* SnCdO2 in P4/nmm, on the lattice of SnZnO2: LDA calculated energy band gap 0.39 eV
* HfSnS4 in I-4: MACE-MPA-0 (machine-learned potential) V/N 32.2 Å³/atom